Formula  Space group  Method  Shear modulus [GPa]  Young's modulus [GPa]
triclinic In$_{31}$MoSe$_{40}$S$_{8}$  #1  r2SCAN+rVV10  21  53